{"formula": "Au4In2Sb", "sg": "R-3m", "case": "(0001) surface, 13.2 Å film", "xc": "DFT (LDA)", "density of states N(E) averaged over approximately EF ± 0.2 eV [states/eV per atom]": 0.370}
{"formula": "(100)-oriented Al2AuZr2 surface", "sg": "P4/mbm", "case": "16.4 Å thick", "xc": "WC", "density of states N(E) averaged over approximately EF ± 0.2 eV [states/eV per atom]": 0.555}
{"formula": "B2 ScPt", "sg": "Pm-3m", "xc": "HSE12", "density of states N(E) averaged over approximately EF ± 0.2 eV [states/eV per atom]": 0.436, "Fermi velocity averaged over the Fermi surface [10⁵ m/s]": 9.864}
{"formula": "(110)-oriented CHf3Si surface", "sg": "Cmcm", "case": "9.7 Å thick", "xc": "rev-vdW-DF2", "density of states N(E) averaged over approximately EF ± 0.2 eV [states/eV per atom]": 0.597}
{"formula": "La5PSe4", "sg": "I4/mmm", "xc": "optB88-vdW", "density of states N(E) averaged over approximately EF ± 0.2 eV [states/eV per atom]": 0.503}
{"formula": "AlY", "case": "thin (001)-oriented layer, thickness ~11 Å, Si replacing the outermost Al atoms", "xc": "DFT-HSE06", "density of states N(E) averaged over approximately EF ± 0.2 eV [states/eV per atom]": 0.634}
{"formula": "HfN4Sc5", "case": "thin (100)-oriented layer, thickness t ≈ 13 Å (ordered-cell indices)", "xc": "v2-sregTM", "density of states N(E) averaged over approximately EF ± 0.2 eV [states/eV per atom]": 0.459}
{"formula": "AsAuC2Ta4", "sg": "P-6m2", "xc": "DFT-r2SCAN", "density of states N(E) averaged over approximately EF ± 0.2 eV [states/eV per atom]": 0.297}
{"formula": "Zr2Ni3Sn2", "sg": "R3m", "case": "(11-20) surface, 4.3 Å film", "xc": "DFT-PBEsol", "density of states N(E) averaged over approximately EF ± 0.2 eV [states/eV per atom]": 1.192}
{"formula": "Mo2Rh2Pt5", "sg": "C2/m", "case": "(001) surface, 15.6 Å film", "xc": "DFT-r2SCAN", "density of states N(E) averaged over approximately EF ± 0.2 eV [states/eV per atom]": 1.050}
{"formula": "(101)-oriented Ni5Pt surface", "sg": "P4/mmm", "case": "12.5 Å thick", "xc": "DFT (LDA)", "density of states N(E) averaged over approximately EF ± 0.2 eV [states/eV per atom]": 1.793, "spin polarisation near the Fermi level [%]": -74.51, "maximum site-projected spin moment [μ_B]": 0.800}
{"formula": "(110)-oriented HfMg3Pd4 surface", "sg": "P4/mmm", "case": "11.5 Å thick", "xc": "WC", "density of states N(E) averaged over approximately EF ± 0.2 eV [states/eV per atom]": 0.462}
{"formula": "(110)-oriented CuMg4Pt5 surface", "sg": "P4/mmm", "case": "8.3 Å thick", "xc": "DFT-HSE06", "remark": "doubtful", "density of states N(E) averaged over approximately EF ± 0.2 eV [states/eV per atom]": 0.253}
{"formula": "GaAl3N3Sb", "sg": "P3m1", "xc": "DFT (LDA)", "density of states N(E) averaged over approximately EF ± 0.2 eV [states/eV per atom]": 0.141}
{"formula": "(010)-oriented Ge3MoPt2 surface", "sg": "Pmc21", "case": "9.3 Å thick", "xc": "DFT-r2SCAN", "density of states N(E) averaged over approximately EF ± 0.2 eV [states/eV per atom]": 0.511}
{"formula": "(10-11)-oriented Co2Ir3 surface", "sg": "R-3m", "case": "6.9 Å thick", "xc": "DFT-PBEsol", "density of states N(E) averaged over approximately EF ± 0.2 eV [states/eV per atom]": 1.434, "spin polarisation near the Fermi level [%]": -18.66, "maximum site-projected spin moment [μ_B]": 1.731}